PBE run on Co2Ni3Si10 (R-3m, no. 166), +0.8% (0001) biaxial strain finished: density of states within about 0.4 eV of the Fermi level = 0.228 states/eV per atom
vdW-DF2 run on ZrNb5N6 (P-6m2, no. 187) finished: density of states within about 0.4 eV of the Fermi level = 0.288 states/eV per atom
revPBE run on Nb2CN (Imm2) finished: density of states within about 0.4 eV of the Fermi level = 0.432 states/eV per atom
LDA run on RuCo4Si10 (Immm, no. 71), +0.75% (001) biaxial strain finished: density of states within about 0.4 eV of the Fermi level = 0.430 states/eV per atom